Q: What does r2SCAN meta-GGA give for CaTiF6 (space group Fm-3m)?
A: The net moment is 0.0 μB per atom.